Calculations on BrScTe (Pmmn) with HSE06 hybrid DFT yield a computed 1L band gap of 1.35 eV. Calculations on NbO2I (Pnma) with HSE06 hybrid DFT yield a computed 1L band gap of 1.73 eV. Calculations on Bi₂Se₃ (bismuth(III) selenide) (Pnma) with HSE06 hybrid DFT yield a computed 1L band gap of 1.74 eV. Calculations on InSe (indium monoselenide) (R3m) with HSE06 hybrid DFT yield a computed 1L band gap of 2.44 eV. With r²SCAN+rVV10, we obtain for Br₆Ga₂Hf (P3̄1m) a computed 1L band gap of 2.62 eV, a computed minimum direct band gap of the monolayer of 2.63 eV and a computed energy gap of an isolated layer including spin–orbit effects of 2.55 eV. Calculations on As₂HgS₄ (C2/m) with r²SCAN+rVV10 yield a computed 1L band gap of 1.82 eV and a computed energy gap of an isolated layer including spin–orbit effects of 1.81 eV. With HSE06 hybrid DFT, we obtain for AlGaS₃ (Cmc2₁) a computed 1L band gap of 3.95 eV. With HSE06 hybrid DFT, we obtain for CmI₃ (R3̄) a computed 1L band gap of 4.03 eV. Calculations on Cl₂Cu₃O₆Se₂ (C2/m) with HSE06 hybrid DFT yield a computed 1L band gap of 3.29 eV. With r²SCAN+rVV10, we obtain for ClRhTe (C2/m) a computed 1L band gap of 1.39 eV and a computed energy gap of an isolated layer including spin–orbit effects of 1.36 eV. With HSE06 hybrid DFT, we obtain for As₂Bi₄S₃ (P3̄m1) a computed 1L band gap of 0.93 eV. With HSE06 hybrid DFT, we obtain for C10H8Cl2Cu2N2 (P21/c) a computed 1L band gap of 1.42 eV. With HSE06 hybrid DFT, we obtain for Se₆TiZr₂ (C2/m) a computed 1L band gap of 0.79 eV. With r²SCAN+rVV10, we obtain for PtS₈Ti₃ (R3̄m) a computed 1L band gap of 0.44 eV and a computed energy gap of an isolated layer including spin–orbit effects of 0.39 eV. Calculations on FHNaO₄PSn (Pnma) with HSE06 hybrid DFT yield a computed 1L band gap of 4.90 eV. Calculations on SnAs2Se4 (R-3m) with r²SCAN+rVV10 yield a computed 1L band gap of 0.54 eV, a computed minimum direct band gap of the monolayer of 0.84 eV and a computed energy gap of an isolated layer including spin–orbit effects of 0.50 eV.